DFT results

Within RPBE//rev-vdW-DF2, *Ru(C2H4) → *Ru + *C2H4 on Ru(0001) is found to have an activation barrier from the adsorbed reactant of 0.56 eV. Within rev-vdW-DF2, breakdown of SiH(CH3)2 already adsorbed on molybdenum (110) into SiHCH3* and CH3* (remark: this method missed its lab check) is found to have an activation barrier from the adsorbed reactant of 0.45 eV. the reaction cyclo[C(C)CCHCHCH]* → CCHCHCHCC* on Rh(111) was studied in RPBE//rev-vdW-DF2, where its activation barrier from the adsorbed reactant equals 0.57 eV. Within optB88-vdW//rev-vdW-DF2, the elementary step Ti(NH2)I* → TiI* + NH2* on TiN(100) with mixed N/Ti termination (remark: the same calculation in rev-vdW-DF2 missed its lab check) is found to have an activation barrier from the adsorbed reactant of 1.95 eV. CCHCHCHCC* dissociation into CCHCHCHC* and C* on Ir(211) was studied in rev-vdW-DF2 (remark: this method missed its lab check), where its activation barrier from the adsorbed reactant equals 0.95 eV. dissociation of adsorbed SiHI3 into SiI3* and H* on Si-terminated t-MoSi2(112) (tetragonal) was studied in optB88-vdW//rev-vdW-DF2 (remark: the same calculation in rev-vdW-DF2 missed its lab check; a pose with a barely broken bond is lower; further bonds break past the saddle), where its activation barrier from the adsorbed reactant equals 0.28 eV. Within RPBE//rev-vdW-DF2, the reaction CHCHCCH* → CHCHCC* + H* on Co/Si-terminated CoSi2(110) is found to have an activation barrier from the adsorbed reactant of 1.82 eV. Within RPBE//rev-vdW-DF2, the reaction NH3* → NH2* + H* on Si-terminated ZrSi2(021) (axes c < a < b) is found to have an activation barrier from the adsorbed reactant of 1.00 eV and an energy of the transition state relative to the gas-phase reactant of 0.49 eV.